compound & case & functional & total spin population on the B atoms [electrons] & total spin population on the Fe atoms [electrons] & total spin population on the N atoms [electrons] \\
\hline
c-boron nitride & $\mathrm{Fe_{B}}$, charge -1, spin 2, about D2d symmetry & r²SCAN on HSE06 geometries & 0.18 & 3.21 & 0.61 \\